Simulation summary

Ni$_2$GeSe$_4$ [Fd$\bar{3}$m] / LAK / electronic density of states near the Fermi level (within about 0.4 eV) 0.680 states/eV per atom
palladium lead bromide PdPbBr$_6$ [R$\bar{3}$m] / r²SCAN+rVV10 / reciprocal of the direction-averaged inverse hole effective mass 0.404 mₑ
AuRh$_7$ intermetallic [Fm$\bar{3}$m], +2.4% uniaxial strain along [110] / GFN1-xTB (tight binding) / strain energy 3.090 meV atom⁻¹ / tension-positive uniaxial stress 2.202 GPa
Hf2SnS2Se4 [P3m1], at 1 GPa / HSE06+D3 / lattice constant a 3.697 Å / unit cell dimension c 18.15 Å / crystal density 6.613 g/cc / ⟨d$_{NN}$⟩ 2.609 Å / smallest first-neighbour distance of hafnium 2.537 Å / longest Hf bond length in the first coordination shell 2.660 Å
TaS$_2$ (tantalum disulfide) [R$\bar{3}$m], -3% uniaxial strain along [11-20] / BEEF-vdW / electronic density of states near the Fermi level (within about 0.2 eV) 0.505 states/eV per atom / ⟨v$_F$⟩ 5.155 10⁵ m/s / strain energy 8.923 meV atom⁻¹ / tension-positive uniaxial stress -4.547 GPa
Fe$_2$Pt$_5$Zn intermetallic [I4/mmm], spins alternating (100) planes / PBEsol+SOC / electronic density of states near the Fermi level (within about 0.4 eV) 0.914 states/eV per atom / largest atomic spin magnetic moment 2.931 μB / magnitude of the largest atomic orbital magnetic moment 0.058 μB
rubidium technetium oxide Rb$_3$TcO$_4$ [I$\bar{4}$2m], +1% uniaxial strain along [100] / HLE17 (remark: doubtful) / reciprocal of the direction-averaged inverse hole effective mass 9.281 mₑ
ordered Si$_{0.75}$Ge$_{0.25}$C [P3m1] / r²SCAN / configurational energy relative to the ordered Cm structure containing 42% unlike pairs 4.689 meV atom⁻¹